Calculated properties

Formula & Space group & Functional & Remark & Result \\
\hline
Be$_2$Si$_2$P$_3$As & C2, #5 & TASK & - & hole mass (harmonic mean over directions) 0.277 m_e \\
NaIrTe$_2$ & R3m, #160 & BLYP & - & hole mass (harmonic mean over directions) 0.668 m_e \\
Mg$_2$HgZn$_2$Te$_5$ & R3m, #160 & r²SCAN & - & hole mass (harmonic mean over directions) 0.273 m_e \\
BeCuInSe$_3$ & Cm, #8 & PBEsol & doubtful & hole mass (harmonic mean over directions) 0.180 m_e \\
Sn$_2$Ge$_2$SSe$_3$ & R3m, #160 & vdW-DF-cx & doubtful: the gap is so narrow that the bands may be inverted & hole mass (harmonic mean over directions) 0.345 m_e \\
Sr2Bi2O2S3 & C2/m & PBEsol+D3(BJ) & - & hole mass (harmonic mean over directions) 0.589 m_e \\
YLuNbAsO8 & I-4m2 & r²SCAN & - & hole mass (harmonic mean over directions) 7.715 m_e \\
CdHgZn$_2$Se$_4$ & Cm, #8 & PBEsol & - & hole mass (harmonic mean over directions) 0.119 m_e; shear modulus (Hill average) 19.61 GPa; Young's modulus (Hill average) 52.76 GPa; highest zone-centre vibration of the computed cell 209.9 cm⁻¹; Poisson's ratio (Hill average) 0.345; longitudinal speed of sound in a polycrystal 3.646 km/s \\
MoW$_2$N$_6$ & C222, #21 & r²SCAN & doubtful: two programs disagree under PBEsol & hole mass (harmonic mean over directions) 0.747 m_e \\
Ba2SrAs2 & P-3m1 & PBEsol & doubtful: the gap is so narrow that the bands may be inverted & hole mass (harmonic mean over directions) 0.263 m_e \\
CsC$_4$N$_3$ & P$\bar{1}$, #2 & r²SCAN & doubtful & hole mass (harmonic mean over directions) 3.764 m_e \\
GaAlPSb & Pmm2, #25 & PBEsol & doubtful: the gap is so narrow that the bands may be inverted & hole mass (harmonic mean over directions) 0.151 m_e \\
ordered Sc$_{0.5}$In$_{0.5}$N & R$\bar{3}$m, #166 & PBEsol & - & hole mass (harmonic mean over directions) 0.409 m_e; shear modulus (Hill average) 121.1 GPa; Young's modulus (Hill average) 301.3 GPa; elastic constant C11 382.1 GPa; elastic constant C12 112.0 GPa \\
Ag$_2$CdGeSe$_2$S$_2$ & P1, #1 & rev-vdW-DF2 & - & hole mass (harmonic mean over directions) 0.244 m_e \\
GaAl$_3$As$_3$Sb & Amm2, #38 & TASK & - & hole mass (harmonic mean over directions) 0.260 m_e \\
Au$_2$CaGeSe$_2$Te$_2$ & C2, #5 & PBEsol & - & hole mass (harmonic mean over directions) 0.518 m_e; shear modulus (Hill average) 8.56 GPa; Young's modulus (Hill average) 23.18 GPa; Poisson's ratio (Hill average) 0.353; longitudinal speed of sound in a polycrystal 2.345 km/s; transverse speed of sound in a polycrystal 1.117 km/s \\